MgCd2Zn2O5 (R3m); r2SCANh; atomic volume 13.4 Å3/atom
tetragonal BiVNb₂ (No. 123); HSEsol+SOC; atomic volume 17.9 Å3/atom